## (011̄5) CoLu₂Ru₃ surface (R3̄m, #166)
r²SCAN results
work function Φ: 3.84 eV

## (011̄2) B₂CCe surface (R3̄m, #166)
r²SCAN results
work function Φ: 3.06 eV